DFT results

gaseous SbEt2⁺, singlet, cation of: diethylantimony | ωB97X-D3(BJ) | shortest Sb-C distance (center to ligand) 2.096 Å | longest Sb-C distance (center to ligand) 2.120 Å | C-Sb-C angle 99 degrees